LAK on r2SCAN geometries run on a-In–Ga–Zn–O with cation ratio In:Ga:Zn = 5:1:6, In atom (with a share of the trapped electrons; neighbours O at 2.15, 2.17, 2.18, 2.22 and 2.29 Å; nearest metal In at 2.94 Å; 1.89 Å from the defect) at an O vacancy holding one H (charge -1; as H on metal; the missing O was bonded to 2 In and 2 Zn; nearest metals In at 1.6 Å, In at 1.9 Å, In at 2.5 Å, Zn at 2.5 Å and Zn at 2.8 Å) (remark: such values missed their lab check, which had only other elements; a learned potential made the glass; it may ionize in a larger cell; metals trap two of the electrons, and in HSE06 such forms are almost never as stable as charge +1; includes a lasting rearrangement of the glass) finished: ¹¹⁵In nuclear quadrupole coupling constant (C_Q) = 96 MHz, EFG asymmetry parameter η = 0.65
DFT-r2SCAN run on a-In–Ga–Zn–O with cation ratio In:Ga:Zn = 10:1:1, In atom (bonded to 6 O; 3.82 Å from the defect) at interstitial H (charge -1; as H on metal; nearest metals In at 1.8 Å, In at 1.8 Å, In at 3.2 Å, In at 3.3 Å and In at 3.5 Å) (remark: such values missed their lab check, which had only other elements; a learned potential made the glass; usually not the lowest form at this charge; includes a lasting rearrangement of the glass) finished: ¹¹⁵In nuclear quadrupole coupling constant (C_Q) = -277 MHz, EFG asymmetry parameter η = 0.26